| crystal | space group | method | result |
|---|---|---|---|
| CdZnSSe | Pmm2 | MACE-MPA-0 (machine-learned potential) | Hill-averaged shear modulus G$_{H}$ 19.63 GPa; polycrystalline Young's modulus (Hill) 52.31 GPa; Poisson's ratio (Voigt–Reuss–Hill average) 0.333; longitudinal wave velocity of the polycrystalline aggregate 4.027 km s⁻¹; polycrystalline transverse sound velocity 2.017 km s⁻¹; elastic-constant Debye temperature T$_{D}$ 230.8 K |
| YIn$_{7}$N$_{8}$ | Cmmm, #65 | SevenNet-0 (machine-learned potential) | Hill-averaged shear modulus G$_{H}$ 64.10 GPa; polycrystalline Young's modulus (Hill) 168.9 GPa |